First-principles data

At the r2SCAN+rVV10 level, InI in Cmcm shows a number of 5s electrons per indium atom in filled states of 1.8, an In 5s-band center vs. VBM (occupied states) of -3.44 eV, a number of 5p electrons per indium atom in filled states of 1.2, a number of 5p electrons per iodine atom in filled states of 5.2 and an I 5p-band center vs. VBM (occupied states) of -2.64 eV.
According to r2SCAN+U, Cs₂VF₆ in Cmcm has a ⟨μ_spin(V)⟩ including induced moments of 1 μB.